First-principles data

Task: estimate the r²SCAN result for CaCuGa3 (space group I4mm).
Answer: density 5.67 g/cm^3, E_compound − E_competing phases -7 meV/atom, cohesive energy per atom 3.33 eV atom⁻¹ and N(EF) 0.31 per eV per atom